Q: What does rev-vdW-DF2 give for a 2D sheet of monoclinic cobalt platinum selenide CoPtSe4 (C2/m, No. 12) (1-layer)?
A: The workfunction is 5.63 eV.